DFT results

| Crystal | Space group | Case | Theory | Remark | Result |
|---|---|---|---|---|---|
| Cu | Fm-3m | Au impurity on the (111) surface, unreconstructed vicinal (332) surface, close-packed B-type steps (triangular microfacet), terrace width 11.7 Å, one Au per 7.6 Å of step length, relative to Au substituting for a surface Cu atom at the terrace center | RPBE on rescaled PBEsol geometries | not checked against measurements | site energy for substitution of a step-edge Cu atom -0.07 eV; site energy E$_{site}$ of an impurity substituting for an outermost-layer Cu atom at the bottom of the step 0.23 eV; relative energy of the step-bound adatom configuration (additional Cu atom taken at the bulk energy per atom) 0.14 eV; energy of the terrace adatom site, with the extra Cu atom at its bulk chemical potential 0.54 eV |
| CdSe | P6$_{3}$mc | interstitial copper atom at an I₂-type stacking fault on (0001), net charge +1, measured from its minimum-energy bulk position on whichever side of the polar fault is lower in energy | r²SCAN (VASP) | not checked against measurements; uncertain by about 0.01 eV from the potential step across the fault | defect site energy at a distance of 2.5 Å from the central plane of the fault in the anion-face direction (coordination: 3 Se, 1 Cd) 0.503 eV; site energy E$_{site}$ for a position adjacent to 3 Se and offset 3.0 Å from the middle of the fault toward the cation-polar face 0.044 eV; E$_{site}$ (3.9 Å from the fault midplane toward the anion face, neighbors: 3 Se) 0.005 eV; E$_{site}$ (5.3 Å from the fault midplane toward the anion face, neighbors: 3 Se) 0.025 eV; site energy E$_{site}$ for a position adjacent to 3 Se and offset 5.4 Å from the middle of the fault toward the cation-polar face 0.073 eV; site energy E$_{site}$ for a position adjacent to 3 Se and offset 6.7 Å from the middle of the fault toward the cation-polar face 0.052 eV |